[SCAN] W4Pd (Fmmm, No. 69): calculated electronic band gap = 0.00 eV
[DFT-PBEsol] Ru2Co3Rh (Pmm2) (remark: doubtful: two programs disagree under PBEsol): magnetic moment = 0.62 μB/atom
[vdW-DF-cx] Mo3Co2Ni (P-6m2, No. 187) (remark: doubtful: it includes the strain energy of another functional's geometry): ΔHf = 0.17 eV atom⁻¹
[DFT-PBEsol] MoPtGa (Cmmm): cell volume per atom = 15.0 Å^3/atom